First-principles data

| formula | symmetry | method | calculated min. direct gap [eV] |
|---|---|---|---|
| Sr3AsSb | Pmmn | r²SCAN | 1.253 |